Calculated properties

HSE06 run on La5C2I9 [#2] finished: calculated smallest direct gap = 0.84 eV
HSE06 run on YRbTe2 [#164] finished: calculated smallest direct gap = 2.47 eV